Simulation summary

Crystal & Space group & Method & Frequency of the strongest IR mode [cm⁻¹] & Intensity of the strongest infrared line [km/mol] & Summed IR intensity ΣI_IR [km/mol] & Highest polar LO phonon frequency [cm⁻¹] \\
\hline
Ga$_5$O$_{14}$SiY$_3$ & No. 143 & DFT (r2SCAN) & 883 & 1326 & 16102 & 969 \\
CN$_2$Ni & No. 194 & r2SCAN and HSE06 & 2029 & 5498 & 6468 & 2218 \\
LaO$_6$SbTi & No. 163 & DFT (r2SCAN) & 404 & 2456 & 9782 & 714 \\
Ho$_2$O$_{11}$Te$_4$ & No. 15 & DFT (r2SCAN) & 555 & 1733 & 14730 & 817 \\
NASICON-type AgO$_{12}$P$_3$Ti$_2$ & - & DFT (r2SCAN) & 984 & 9571 & 29437 & 1242 \\
CsFeO$_8$S$_2$ & No. 147 & r2SCAN+U and HSE06 & 1033 & 5875 & 10224 & 1267 \\
O$_{11}$P$_3$RuSi & No. 167 & r2SCAN and HSE06 & 1130 & 3795 & 15084 & 1328 \\
B$_4$EuO$_7$ & No. 31 & r2SCAN and HSE06 & 1010 & 1729 & 12079 & 1342 \\
Ba$_3$As$_4$ (barium arsenide) & No. 43 & r2SCAN+rVV10 and r2SCAN & 112 & 215 & 1166 & 235 \\
YWN$_3$ (yttrium tungsten nitride) & No. 161 & DFT (r2SCAN) & 282 & 5269 & 15482 & 851 \\
RhSbSe & No. 198 & DFT (r2SCAN) & 243 & 331 & 733 & 255 \\
Ga$_2$TiO$_5$ (gallium titanium oxide) & No. 15 & DFT (r2SCAN) & 234 & 1197 & 9933 & 821 \\
CaHfGe2O7 & C2 & DFT (r2SCAN) & 735 & 1695 & 8712 & 919 \\
Y3TaO7 & P-1 & DFT (r2SCAN) & 335 & 1094 & 12301 & 764 \\
Na$_2$PtSe$_2$ (sodium platinum selenide) & No. 36 & DFT (r2SCAN) & 217 & 140 & 610 & 234 \\
Cs$_2$LiVO$_4$ (cesium lithium vanadium oxide) & No. 36 & DFT (r2SCAN) & 813 & 1006 & 3891 & 887 \\